{"compound": "SrSO", "space_group": "Imm2", "system": "constrained to the CaSO lattice", "method": "DFT-r2SCAN", "computed electronic band gap [eV]": 1.7}
{"compound": "AlGaIn6N6P2", "space_group": "Cm", "method": "DFT-r2SCAN", "computed electronic band gap [eV]": 0.0}
{"compound": "MoTaS4", "space_group": "P-6m2", "method": "r2SCAN+rVV10", "computed electronic band gap [eV]": 0.0}
{"compound": "MnFeSi", "space_group": "Cm", "method": "DFT-r2SCAN", "computed electronic band gap [eV]": 0.2}